Al-B-Si-O glass (cation ratio Al:B:Si = 73:22:5) by r²SCAN with HSE06's shift (remark: a learned potential made the glass) -> calculated E_g (Tauc) 6.03 eV, refractive index n at λ = 633 nm 1.645
Si-Al-Zn-O glass (cation ratio Si:Al:Zn = 75:14:11) by r²SCAN with HSE06's shift (remark: a learned potential made the glass) -> calculated E_g (Tauc) 5.84 eV, refractive index n at λ = 633 nm 1.524